First-principles data

formula & space group & system & method & ionization energy [eV] \\
\hline
orthorhombic Ag2 S1 Te1 & Cmc21 & (100) surface, 11.1 Å thick film & r2SCAN+rVV10 & 5.02 \\